DFT results

- MgO2Zn in Pmn21, #31, -3% strain along [010], no Poisson relaxation: GGA-PBE (remark: without LO-TO splitting) highest zone-center phonon frequency 553 cm-1
- Ta4CN3 in Pm-3m: GGA-PBE density of states within about 0.2 eV of the Fermi level 0.432 states/eV per atom